| formula | symmetry | system | functional | result | lab value |
|---|---|---|---|---|---|
| ordered Mg₀.₇₅Zn₀.₂₅O | Pm3̄m, cubic | - | GGA-PBEsol | shear modulus (Hill average) 110.1 GPa; Young's modulus (Hill average) 270.5 GPa; elastic constant C11 283.8 GPa; elastic constant C12 106.7 GPa; elastic constant C44 127.4 GPa | - |
| barium metatitanate | Pm3̄m, cubic | at the lattice parameters of SrTiO₃ | GGA-PBEsol | shear modulus (Hill average) 142.1 GPa; Young's modulus (Hill average) 355.9 GPa; elastic constant C11 423.9 GPa; elastic constant C12 147.5 GPa; elastic constant C44 144.7 GPa | unstrained BaTiO3 (P4mm): shear modulus = 37 GPa (298 K); unstrained BaTiO3 (cubic, Pm-3m): Young's modulus = 120 GPa (ceramic, above Tc), C11 = 214 GPa, C12 = 140 GPa, C44 = 119 GPa |
| InGaAlAs3 | Cm | - | GFN1-xTB (tight binding) | shear modulus (Hill average) 19.50 GPa; Young's modulus (Hill average) 52.78 GPa | - |
| wurtzite gallium bismide | P6₃mc, hexagonal | - | PET-OMAD-S (machine-learned potential) | shear modulus (Hill average) 17.14 GPa; Young's modulus (Hill average) 44.80 GPa; elastic constant C11 63.27 GPa; elastic constant C12 31.19 GPa; elastic constant C13 20.77 GPa; elastic constant C33 75.44 GPa | - |
| ordered In₀.₅Al₀.₅As₀.₅Sb₀.₅ | Pmm2, orthorhombic | - | GGA-PBE | shear modulus (Hill average) 26.53 GPa; Young's modulus (Hill average) 67.29 GPa | - |
| Pd₁₂ZnAl₃ | P4/mmm, tetragonal | - | PET-OMat-S (machine-learned potential) | shear modulus (Hill average) 37.25 GPa; Young's modulus (Hill average) 103.5 GPa; elastic constant C11 171.6 GPa; elastic constant C12 147.3 GPa; elastic constant C13 146.4 GPa; elastic constant C33 174.5 GPa | - |
| ZrNbMo₂ | P2/m, monoclinic | - | PET-MAD-S 1.6 (machine-learned potential) | shear modulus (Hill average) 52.35 GPa; Young's modulus (Hill average) 140.3 GPa; Poisson's ratio (Hill average) 0.340; longitudinal speed of sound in a polycrystal 4.948 km/s; transverse speed of sound in a polycrystal 2.437 km/s; elastic Debye temperature 312.5 K | - |
| HfSnS₄ | Pc, monoclinic | - | MACE-MPA-0 (machine-learned potential) | shear modulus (Hill average) 24.28 GPa; Young's modulus (Hill average) 62.68 GPa; Poisson's ratio (Hill average) 0.291; longitudinal speed of sound in a polycrystal 3.813 km/s; transverse speed of sound in a polycrystal 2.071 km/s; elastic Debye temperature 250.1 K | - |